Computed values

Formula; Symmetry; Method; Density [g/cm³]; Energy above the convex hull of competing phases [meV per atom]; Cohesive energy of the solid [eV atom⁻¹]
AgIn5Te8; No. 111; r2SCAN; 5.61; -3; 2.79